When Si5Ge4Sn [Imm2, No. 44] (-2.4% strain applied along the [001] axis) is calculated with HSE06, the calculated minimum direct energy gap is 0.547 eV, the E(ε) − E(0) is 4.515 meV atom⁻¹ and the tension-positive uniaxial stress is -2.696 GPa. When MgAlInHfO6 [R3, No. 146] is calculated with HSE06, the volumetric mass density is 6.682 g/cm^3, the average nearest-neighbour interatomic distance is 1.979 Å, the a is 5.188 Å, the c lattice constant is 14.09 Å and the average of the 6 shortest interatomic distances from the Hf site is 2.075 Å. When C6H12Bi2O8 [P-1, No. 2] is calculated with MACE-MPA-0+D3(BJ) (machine-learned potential) (remark: doubtful: it relaxed to a cell whose proportions differ from the given one's by over 8%; without LO-TO splitting), the top zone-centre optical mode is 3550 cm-1. When KMn2F7 [Cmmm, No. 65] is calculated with PBEsol, the cell volume per atom is 13.2 Å3/atom.